formula; case; functional; remark; binding energy of occupied level 2 counted down from the HOMO, degenerate levels counted once [eV]; binding energy of occupied level 3 counted down from the HOMO, degenerate levels counted once [eV]; binding energy of occupied level 4 counted down from the HOMO, degenerate levels counted once [eV]; binding energy of occupied level 5 counted down from the HOMO, degenerate levels counted once [eV]; binding energy of occupied level 6 counted down from the HOMO, degenerate levels counted once [eV]; binding energy of occupied level 7 counted down from the HOMO, degenerate levels counted once [eV]
gaseous AlCl(NMe3); name: chloro(trimethylamine)aluminium; G0W0@ωB97X-D3(BJ)//ωB97X-D3(BJ); not checked against measurements; 10.7; 10.9; 11.2; 13.0; 13.9; 14.2
gaseous ZnEt(NHMe); name: ethyl(methylamido)zinc; G0W0@ωB97X-D3(BJ)//ωB97X-D3(BJ); not checked against measurements; 9.8; 11.7; 12.3; 12.7; 13.8; 14.3